Simulation summary

compound; space group; system; functional; remark; magnetic moment per atom [μ_B/atom]; measured
rhombohedral O₆RuScSr₂; R3̄; -; PW91; -; 0.30; -
MnO; -; (001) slab, approx. thickness 11 Å, Co instead of the outermost Mn; PW91; -; 1.85; -
cubic CoFeMn₂(110) surface; F4̄3m; t_film = 4.0 Å; GGA-PBE; -; 2.91; -
orthorhombic AlCo(100) surface; Pmmn; t_film = 8.0 Å; GGA-PBE; -; 0.29; -
orthorhombic Ni₂PdPt(110) surface; Pmmm; t_film = 4.3 Å; GGA-PBE; -; 0.60; -
Na2NiCl4; Pbam; -; GGA-PBE; -; 0.29; -
Mg2CeLa; Fm-3m; -; DFT-LDA; -; 0.21; -
Pt2Co2Cu11Ni; I4/mmm; -; GGA-PBE; -; 0.24; -
alpha-Fe2O3; R-3c; -; HSE; doubtful: the cells may be in different spin or electronic states, so their differences needn't come from the stated change; 2.00; saturation moment per atom 0.002 μB (α (hematite), in a saturating field, along perpendicular to [111], weak ferromagnetic moment of canted antiferromagnet)
tetragonal CrNbO₄(110) surface; I4₁md; t_film = 9.4 Å; GGA-PBE; -; 0.50; -
rhombohedral FeNaO₂(112̄0) surface; R3̄m; t_film = 4.3 Å; DFT-LDA; -; 0.70; -
hexagonal BiMn(101̄0) surface; P6₃/mmc; t_film = 14.6 Å; WC; -; 1.72; -